Simulation summary

crystal & system & functional & remark & result \\
\hline
vacuum-separated Hf$_{0.5}$Zr$_{0.5}$O$_2$ (112) slab containing 8 cation planes and constructed from the tetragonal structure (space group P42/nmc) & 3.6 x 3.6 x 5.2 Å reference cell for hkl, interleaved Hf and Zr planes, top and bottom surfaces each with 4 H$_2$O adsorbed per 37 Å² cell & r2SCAN+rVV10 & not checked against measurements; it may have no barrier to the lower form; only metastable & percentage change from bulk in the separation of cation layers 1 and 2 (labelled from the surface inwards, mean of upper and lower faces) 0.9 %; percentage change from bulk in the separation of cation layers 2 and 3 (labelled from the surface inwards, mean of upper and lower faces) 0.6 %; percentage change from bulk in the separation of cation layers 3 and 4 (labelled from the surface inwards, mean of upper and lower faces) 1.1 %; percentage change from bulk in the separation of cation layers 4 and 5 (labelled from the surface inwards, mean of upper and lower faces) -0.2 % \\
slab model of the monoclinic HfO$_2$ ($\bar{1}$11) surface (P21/c, free-standing, 10 cation layers) & clean surface & r2SCAN+rVV10 & this method missed its lab check & percentage change from bulk in the separation of cation layers 1 and 2 (labelled from the surface inwards, mean of upper and lower faces) 0.5 %; percentage change from bulk in the separation of cation layers 2 and 3 (labelled from the surface inwards, mean of upper and lower faces) 0.2 %; percentage change from bulk in the separation of cation layers 3 and 4 (labelled from the surface inwards, mean of upper and lower faces) 0.1 %; percentage change from bulk in the separation of cation layers 4 and 5 (labelled from the surface inwards, mean of upper and lower faces) 0.1 %; percentage change from bulk in the separation of cation layers 5 and 6 (labelled from the surface inwards, mean of upper and lower faces) 0.1 % \\
slab model of the monoclinic ZrO$_2$ (010) surface (P21/c, free-standing, 6 cation layers) & 2×1 surface cell, no adsorbates & r2SCAN+rVV10 & this method missed its lab check & percentage change from bulk in the separation of cation layers 1 and 2 (labelled from the surface inwards, mean of upper and lower faces) -7.9 %; percentage change from bulk in the separation of cation layers 2 and 3 (labelled from the surface inwards, mean of upper and lower faces) 2.0 %; percentage change from bulk in the separation of cation layers 3 and 4 (labelled from the surface inwards, mean of upper and lower faces) -0.7 % \\
free-standing TiO$_2$ in the rutile structure (P42/mnm, (110) slab, thickness = 6 cation layers) & 2×1 surface cell, no adsorbates & r2SCAN+rVV10 & this method missed its lab check & percentage change from bulk in the separation of cation layers 1 and 2 (labelled from the surface inwards, mean of upper and lower faces) 0.3 %; percentage change from bulk in the separation of cation layers 2 and 3 (labelled from the surface inwards, mean of upper and lower faces) 2.5 %; percentage change from bulk in the separation of cation layers 3 and 4 (labelled from the surface inwards, mean of upper and lower faces) -0.3 % \\
freestanding (0001)-oriented film of wurtzite AlN (P63mc, 6 cation layers thick) & 2×2 lateral supercell (A = 33 Å²), F⁻ anions added on the positive polar face and H⁺ cations on the negative one, 4 per face & r2SCAN+rVV10 & not checked against measurements & deviation of the cation interplanar spacing d_1,2 from its bulk value (planes indexed from the surface with positive polarization charge) 4.7 %; deviation of the cation interplanar spacing d_2,3 from its bulk value (planes indexed from the surface with positive polarization charge) 1.5 %; deviation of the cation interplanar spacing d_3,4 from its bulk value (planes indexed from the surface with positive polarization charge) 1.5 %; deviation of the cation interplanar spacing d_4,5 from its bulk value (planes indexed from the surface with positive polarization charge) 1.4 %; deviation of the cation interplanar spacing d_5,6 from its bulk value (planes indexed from the surface with positive polarization charge) 1.8 % \\